First-principles data

## monoclinic RbRuF₅ (C2/c)
hybrid DFT (HSE06) results
computed Eg (direct): 2.52 eV